Within r2SCAN+rVV10, the reaction Ru(tmm)(CO)3 → Ru(tmm)(CO)2* + CO (Ru(tmm)(CO)3 = tricarbonyl(trimethylenemethane)ruthenium) at a full inhibitor layer of butyltrihydroxysilane (bound by Si(nBu)(OH)3 + H* → SiC4H11O2* + H2O; 2.8 per nm²) on a-SiO2 (4.1 OH/nm²) (1.45 nm² surface unit cell) (remark: not checked against measurements; from a constrained structure, not a true saddle; one patch of a glass that a learned potential made; the slab has a lower form) is found to have a transition-state energy relative to the separated reactants of 2.57 eV, an activation barrier from the adsorbed state of 3.26 eV and an increase in TS energy caused by the inhibitor, relative to the uninhibited surface, each at its best site of 1.54 eV.